According to r2SCAN+rVV10, KFeSeS (space group Cc) has an atomic volume of 25.6 Å³ per atom. According to r2SCAN, Hf2TiN4 (space group I-42d) has an atomic volume of 10.4 Å³ per atom. According to r2SCAN, (NH4)5KTa6Cl20 (space group Cm) has a ρ_calc of 3.39 g/cm^3, a ΔE vs. competing phases of 13 meV per atom and a cohesive energy Ec of 3.84 eV atom⁻¹. At the r2SCAN level, magnesite (magnesium carbonate) (space group R-3c) shows a calculated Eg of 5.82 eV.